Compound  System  Method  Remark  Size of the quadrupole coupling C_Q of ⁶⁷Zn (mean over 7 sites where that is Zn) [MHz]  Size of the quadrupole coupling C_Q of ⁶⁷Zn (lowest of 7 sites where that is Zn) [MHz]  Size of the quadrupole coupling C_Q of ⁶⁷Zn (highest of 7 sites where that is Zn) [MHz]  Scatter (1σ) of the size of the quadrupole coupling C_Q of ⁶⁷Zn (over 7 sites where that is Zn) [MHz]
InGaZnO$_4$ in a low-density amorphous state at 4.75 g/cm³  metal with a share of the trapped electrons at interstitial H (charge -1; with two electrons trapped on metals)  HSE06 on r²SCAN geometries  such values missed their lab check; a learned potential made the glass; most sites may ionize in a larger cell; some sites include a lasting rearrangement of the glass; most sites are probably less stable than at charge +1  29.2  17.4  43.1  9.9